trigonal CuYMgP2 [No. 156] by r2SCAN -> unit-cell edge length a 4.026 Å, unit-cell parameter c 6.733 Å
Sc3NiAl3Si2, (10-10) film, about 11 Å thick (on the ordered crystal's own axes) by LDA -> DOS near EF (about ±0.2 eV) 0.377 states/eV per atom
In3Al2GaN5As [Cm] by PET-OMat-S (machine-learned potential) -> ΔHf -0.24 eV per atom
tetragonal Sn2Ru [No. 140], Os_Ru, 1 out of 8 by r2SCAN -> substitution energy E_sub 0.84 eV